Formula, Method, P-H distance in the transition state (breaking bond) [Å], Magnitude of the transition state's imaginary frequency (rigid slab) [cm-1], Net Bader charge on the adsorbate in the transition state [e], Zero-point correction to the forward barrier [eV]
cleavage of surface-bound PH into adsorbed H and P atoms on the Ru/Si-terminated (110) facet of RuSi (isostructural with CsCl), rev-vdW-DF2, 1.89, 305, -0.55, -0.04